First-principles data

[GW (G₀W₀@PBE)] GaAl2Sb3 (P3m1), +2.4% biaxial strain in the (10-10) plane, other dimensions held: theoretical band gap Eg = 0.73 eV
[DFT (r2SCAN)] 4H-Ge (#194), -2% isotropic strain within the (0001) plane: wavenumber of the lowest-lying optical phonon at the Brillouin zone centre (negative if imaginary) = 51.50 1/cm
[TPSS] orthorhombic Ag3Cu3Sn2 (#25) (remark: doubtful: it includes the strain energy of another functional's geometry): enthalpy of formation = 0.05 eV per atom
[GFN1-xTB (tight binding)] rhombohedral ordered Ge0.75Si0.25 (#166), under biaxial strain of +1.5% in the (0001) plane, other dimensions fixed: elastic strain energy = 5.448 meV atom⁻¹, direction-averaged in-plane stress σip (positive for tension) = 2.355 GPa